compound; symmetry; case; method; remark; result
diffusion of the pair of substitutional P and a vacancy on Si sites along the coincidence interface of tetragonal MoSi2(110) with N-terminated TiN(111); -; 4:9 heterointerface supercell, azimuthal angle 0.1°, misfit strain of 0.9% and 0.6% accommodated in TiN; PBEsol; "the same calculation in r2SCAN missed its lab check; an idealized interface"; "[-111] migration barrier 1.86 eV; migration barrier in the plane, perpendicular to [-111] 1.86 eV; migration barrier along the easiest direction, referenced to bulk 1.03 eV; migration barrier in the easiest direction minus the bulk's, plus the segregation energy 0.10 eV"
reaction Ni(dmap)2* → Ni(CH3N(CH3)CH2C(CH3)O)(dmap)* + H* on Ni/Si-terminated NiSi(111) precovered with 7.8 Ni per nm²; -; 1.54 nm² cell, dmap: 1-dimethylamino-2-propoxide; rev-vdW-DF2; the barrier may be too high, as the path starts above the reactants' lowest state; "transition-state C–H bond length for the bond being broken 1.57 Å; rigid-slab imaginary frequency at the first-order saddle point, given as a positive number 699 cm-1; transition-state net Bader charge of the adsorbate -0.70 e; zero-point energy correction to the forward activation energy -0.18 eV"
amorphous InGaZnO4 slab bearing 6.9 OH per square nanometer of surface; -; "band of the O-H stretch of hydrogen-bonded OH bonded to Ga and In (the higher in wavenumber of 2 such; one mode per cell) at the reacting site after the step O-H* + O-WF5* → (O)2WF4* + HF (earlier: WF6 binds at O-H and loses F as HF), cell area 1.2 nm²"; PBEsol; "not checked against measurements; one small patch, and a learned potential made the glass; the product may have lower forms; rough, from few k-points"; sum of the two in-plane components of the infrared intensity per cell 740 km/mol
Ru(0001) surface with a (2×2) overlayer of O in hcp hollows at 0.25 ML coverage; -; "band of the skeletal bend at N bonded to two C and two Ru (mixed with the antisymmetric Ru-N stretch of N bonded to two C and two Ru; the 2nd highest in wavenumber of 3 such; one mode per cell) at the reacting site after the step Ti(NMe2)4 → Ti(NMe2)3* + NMe2*, cell area 1.0 nm²"; r2SCAN+rVV10; "such values missed their lab check in r2SCAN+rVV10; the product may have lower forms"; ω_harm 447 cm-1
H at an interstitial site in amorphous In-Si-Zn oxide (In:Si:Zn = 3:1:2 at. ratio); -; average over sites; HISS; "a learned potential made the glass; not checked against measurements; leaves out levels buried in the valence band, so may be too shallow; some of its traps are shallow in r2SCAN, and may ionise in a larger cell"; occupied KS defect state energy referenced to the conduction-band minimum in the -1 charge state, as OH beside two trapped electrons -1.40 eV
zircon-type hafnium silicate; -; H_i-B_Si associate, charge +1, spin 1/2, about C1 symmetry, nucleus: Si with 4 O at 1.62 to 1.63 Å, 3.2 Å from the atom with the most spin; PBEsol on HSE06 geometries; -; Voronoi spin population of the atom -0.001 electrons
substitutional B on the Ta site in amorphous Ta50C25N25; -; average over sites; r2SCAN; "not checked against measurements; a learned potential made the glass"; substitution energy relative to bulk B and bulk Ta 2.06 eV
monoclinic ZrO2; P21/c; Ge on Zr's site next to La on Zr's site, in its lowest form at each charge; DD-r2SCAN; not checked against measurements; "trace of the relaxation volume tensor for q = -1, EF at the VBM 10.3 Å3; Ω_rel for q = -1 with EF at the conduction-band minimum 10.0 Å3; biaxial strain coefficient of the formation energy ((001) plane, tensile strain positive) in charge state -1, Fermi energy at the valence-band maximum -55 meV/%; strain coefficient of the formation energy for uniaxial stress along [100], tension positive, charge state q = -1, EF = VBM -96 meV/%"
Zn4SeS3; P-43m; P on Se's site, an ordered alloy; DD-RSH-CAM; -; "dNN(P–Zn) at q = -1 2.29 Å; displacement of P from the lattice site in charge state -1 0.01 Å"
aqueous conversion of [CeF3(H2O)4] (distorted pentagonal bipyramidal, doublet) to [CeF3(H2O)3] (octahedral, doublet); -; equation balanced using liquid H2O; ωB97M-V/SMD//B3LYP-D4 with no outer waters; not checked against measurements; standard free energy change ΔG° at 25 °C -4.1 kJ mol⁻¹
neighbouring pair of C_S substitutions in the same S sublayer of a free-standing 2H-WS2 monolayer; -; -; r2SCAN+rVV10; not checked against measurements; formation energy when neutral (from graphite and α-S) 7.57 eV
otherwise bare InSb(110); -; reaction H* + H* → H2(g) (recombinative desorption) at two bonded surface atoms (In-H and Sb-H), 1.80 nm² surface cell; r2SCAN+rVV10; this method missed its lab check on barriers; "activation energy 1.12 eV; reverse activation energy from the adsorbed products 1.51 eV"
amorphous In-Ga-Zn-O (In:Ga:Zn = 1:3:6); -; "Ga atom (neighbours O at 1.81, 1.90 and 1.90 Å; nearest metal Ga at 2.93 Å; 2.23 Å from the defect) with the most spin in its sphere at an O vacancy holding one H (charge 0; as H on metal; the missing O was bonded to 1 Ga and 3 Zn; nearest metals Zn at 1.8 Å, Zn at 2.0 Å, Ga at 2.2 Å, Zn at 2.5 Å and Zn at 3.2 Å)"; HSE06 on r2SCAN geometries; "a learned potential made the glass; this form is never the stable one in HSE06"; "spin-up minus spin-down s-electron count in the atomic PAW sphere 0.117 electrons; l = 1 projected spin population in the atom's PAW augmentation sphere 0.095 electrons; on-site d spin population (PAW sphere) 0.010 electrons"
bare RuAl(110); -; ordered monolayer of the thiol C2H6S (R-SH → RS* + ½ H2, R = ethyl), 3.19 molecules per nm², 2 per cell; optB88-vdW on rev-vdW-DF2 geometries; "not checked against measurements; r2SCAN+rVV10's magnetism here may be an artefact"; average reaction energy per adsorbate (uncoated surface and gas as reference, negative = favourable) -2.15 eV
adsorbed CH3CCHC(CH2)O on Al-terminated Ni2Al3(10-11); -; -; rev-vdW-DF2; -; "minimum adsorbate–surface C–Al distance 2.15 Å; minimum adsorbate–surface O–Al distance 1.97 Å; r_max(C–C), adsorbate-internal bonds 1.55 Å; C-O bond length of the adsorbed species 1.35 Å"
gas-phase protolysis Ir(EtCp)(CO)2 + HCOOH → Ir(HCOO)(CO)2 + EtCpH; -; EtCpH: 1-ethylcyclopentadiene; ωB97M-V//ωB97X-D3(BJ); -; "κ_Eckart (highest TS, 100 °C) 4.2; κ_Eckart (highest TS, 200 °C) 2.4; κ_Eckart (highest TS, 300 °C) 1.8; κ_Eckart (highest TS, 400 °C) 1.5"